r2SCAN gives CoPd4B (I4/m) (remark: the magnetic order is undecided) a highest magnetic moment on any atom of 1.78 μ_B, a saturation magnetisation μ_0M_s of 0.28 T and a spin polarization ratio at the Fermi energy (absolute value) of 21 %.